ZrCo2Al5 (I4/mmm), (116) surface | DFT-r2SCAN | work function Φ: 4.2 eV
Co3Ni4ZnGa4 (Pmma) | DFT-r2SCAN | D_calc: 8.91 g/cm3 | formation energy ΔE_cp relative to the most competing phases: 40 meV per atom | cohesive energy E_c: 4.06 eV per atom | density of states at the Fermi level: 0.60 per eV per atom
monoclinic Sc2Ni2Cu5 (C2/m) | DFT-PBEsol | total magnetic moment per atom: 0.0 Bohr magnetons per atom
Ni(NO3)2 (P21/c) | r²SCAN+U+rVV10 | D_calc: 3.29 g/cm3 | formation energy ΔE_cp relative to the most competing phases: -136 meV per atom
wurtzite CdTe (P63mc) | r²SCAN+rVV10 | donor level depth E_C − E_D (hydrogenic model): 12.9 meV | donor Bohr radius: 54.9 angstrom | static relative permittivity ε_r screening a point charge: 10.1
Co2NiPt3 (P-3m1) | DFT-r2SCAN | D_calc: 15.78 g/cm3 | formation energy ΔE_cp relative to the most competing phases: 52 meV per atom | cohesive energy E_c: 5.28 eV per atom | density of states at the Fermi level: 0.86 per eV per atom
Rb12K12AgO6Cl11 (C2) | DFT-HSE06 | calculated bandgap energy: 2.6 eV
orthorhombic Rh2TiTe7 (Pmmn) | r²SCAN+D4 | D_calc: 7.21 g/cm3 | density of states at the Fermi level: 0.362 per eV per atom
rhombohedral InMo6Se2S6 (R-3) | DFT-r2SCAN | bulk modulus B_0: 62 GPa
trigonal Pt4AgAu(0001) surface (P3m1) | RPBE (remark: on the PtAg3 side of (0001), nearest to Pt) | dissociative chemisorption energy of CH4 with fragments on neighbouring sites at the RPBE level: 0.68 eV
tetragonal BeZn2Si3As6(107) surface (I-42d) | DFT-r2SCAN (remark: may be polar) | E_surf: 0.9 J/m2
orthorhombic TiW2B4(110) surface (Immm) | DFT-r2SCAN | E_surf: 2.7 J/m2
orthorhombic Lu2W3O12 (Pbcn) | DFT-r2SCAN | D_calc: 5.29 g/cm3 | formation energy ΔE_cp relative to the most competing phases: -5 meV per atom | cohesive energy E_c: 6.75 eV per atom
CsKCa6Si2As2 (P2/m) | DFT-r2SCAN | calculated bandgap energy: 1.0 eV
orthorhombic Nb2VS4(130) surface (Pnnm) | DFT-r2SCAN | work function Φ: 4.6 eV
rhombohedral Hf2NbWC4 (R-3m) | DFT-r2SCAN | shear modulus μ: 210 GPa | tensile modulus: 511 GPa